* NiCuLuGe2 (I-4m2, tetragonal): PBEsol+SOC electronic density of states near the Fermi level (within about 0.2 eV) 0.374 states/eV per atom